1. monoclinic HfO2 (space group #14), Ba_{Hf}–Vac_{O} pair, charge +1, spin 1/2, on the O site with 3 Hf at a mean 2.08 Å, about C1 symmetry, nucleus: Ba with 8 O at 2.40 to 3.35 Å, part of the defect, 2.42 Å from the atom with the most spin: DD-PBE0 on HSE06 geometries (remark: this charge is never the stable one) quadrupole coupling constant eQV_zz/h of ¹³⁷Ba -162 MHz, spin density integrated over the atom's Voronoi cell 0.033 electrons